Computed values

r²SCAN+rVV10 on r²SCAN geometries run on cubic molybdenum in Im-3m, #229, cleavage along a (100) plane doped with Re at Mo sites, Γ_Re = 2.52 nm⁻² (1 per 4 primitive 2D cells), cell charge q = 0, cleaved between atomic planes spaced by 1.58 Å (remark: not checked against measurements; r2SCAN probably overstates the clean faces' magnetism) finished: relaxed W_sep (total for the two surfaces) = 7.54 J/m2
RPA@PBEsol on r²SCAN+rVV10 geometries run on SnSSe (Se-Sn-S from the bottom) on SnSe2 bilayer in AbC BcA stacking, site letters run upward, cations lowercase and anions uppercase, layers constrained to equal in-plane lattice constants (remark: not checked against measurements; sensitive to the layer spacing, which this method didn't relax) finished: bilayer energy minus that of the AbC AbC stacking sequence = 3.26 meV per unit cell
HSE06 + one-dimensional multiphonon theory run on bixbyite yttrium oxide, Ni-on-Y substitution (Ni_{Y}), 6-fold O-coordinated Y site, mean distance 2.28 Å, total magnetic moment 0 μB for q = +1 and 1 μB for q = 0 (remark: a lower electronic state was found; the host also self-traps holes; such values missed their lab check badly, and real capture can be far faster) finished: hole capture cross section by direct multiphonon emission at room temperature for the defect in charge state 0 = 1.9e-16 cm², hole capture cross section by direct multiphonon emission at 150 K for the defect in charge state 0 = 2.5e-16 cm², hole capture cross section by direct multiphonon emission at 450 K for the defect in charge state 0 = 1.6e-16 cm², hole capture coefficient Cp at room temperature by direct multiphonon capture, initial charge state 0 = 1.3e-09 cm³/s, apparent activation energy Eσ for hole capture at charge 0, from the cross-section near 300 K = -0.01 eV
ωB97X-D3(BJ) run on transition state for the gas-phase protolysis reaction MoCl5 + CH3CH2OH → Mo(CH3CH2O)Cl4 + HCl, doublet-state reaction finished: length of the breaking Mo–Cl bond = 2.66 Å, Mayer bond index of the breaking Mo···Cl bond = 0.55, length of the breaking H–O bond = 1.32 Å, Mayer bond index of the breaking H···O bond = 0.29, Mo···O separation in the nascent bond = 1.95 Å, Mo–O Mayer bond order (forming bond) = 0.73
HSE06 run on hafnon (hafnium silicate), La-on-Hf substitution adjacent to a P-on-Si substitution (La_{Hf}–P_{Si}), charge +1, spin 1/2, about C2v symmetry, nucleus: O with 1 Si at 1.62 Å, 1 Hf at 2.20 Å and 1 La at 2.29 Å, 2.64 Å from the atom with the most spin, mean of 2 alike finished: smallest-magnitude principal value of the ¹⁷O hyperfine tensor = 9.22 MHz, oxygen-17 hyperfine interaction tensor eigenvalue with the middle absolute value = 9.46 MHz, ¹⁷O principal hyperfine coupling constant (largest in magnitude) = -73.0 MHz, core contribution to the ¹⁷O Fermi contact term = 23.4 MHz
HSE06 on r²SCAN geometries run on IGZO, struck O lattice atom, layered, Ga/Zn-ordered structure, axes b < a < c, bonded to 2 Ga and 2 Zn, 182-atom cell at 0 K, kicked about 3° off [-100], 58° from pointing at a bonded neighbour, on a line that passes 0.5 Å from the Ga atom 3.9 Å ahead, one trajectory after a recoil of 24.8 eV (remark: not checked against measurements; may be off, as a trajectory didn't conserve energy well) finished: trajectory's peak potential energy above that of the defect-free crystal = 19.34 eV
RPBE//rev-vdW-DF2 run on the reaction SiHC(CH3)(NCH3)2* → Me-amd* + SiH* on Co(0001), Me-amd: N,N'-dimethylacetamidinate (remark: the saddle has no imaginary mode on a rigid slab) finished: Ea from the adsorbed reactant = 0.15 eV
r²SCAN ΔSCF on r²SCAN+rVV10 geometries run on (2×2) phase of fcc-site O on Ir(111) at 1/4 ML coverage, Br atom (bonded to Ir of the surface) of adsorbed atomic Br, coverage = 0.98/nm2 (remark: not checked against measurements) finished: Br 3d5/2 BE shift (after adding the work function of the surface without adsorbates, reference: Br attached to H in HBr vapor) = -4.32 eV, Br 3d5/2 BE shift, initial-state part (adsorbate-free surface WF added, reference: Br bonded to H in gas-phase HBr) = -0.22 eV, Br 3d5/2 BE shift due to final-state effects, referenced to Br bound to H in HBr vapor (WF of the adsorbate-free surface added to the BE) = -4.10 eV